Simulation summary

Q: What does r²SCAN give for ordered MgS$_{0.2}$Te$_{0.8}$ in No. 119?
A: The hole conductivity effective mass (directional harmonic mean) is 0.534 mₑ.

Q: What does r2SCAN+D3(BJ)-ATM give for Zn2SiO4 in I-42m?
A: The hole conductivity effective mass (directional harmonic mean) is 1.758 mₑ.

Q: What does r²SCAN give for K$_2$HOCl in No. 11 (remark: doubtful)?
A: The hole conductivity effective mass (directional harmonic mean) is 3.667 mₑ.

Task: estimate the GGA-PBEsol result for Al$_3$PAs$_2$ in No. 44.
Answer: hole conductivity effective mass (directional harmonic mean) 0.270 mₑ, G$_{Hill}$ 41.30 GPa, Young's modulus (Voigt–Reuss–Hill average) 105.1 GPa, Poisson's ratio ν$_H$ in the Hill approximation 0.273 and theoretical Vickers hardness (H$_v$, empirical model) 6.237 GPa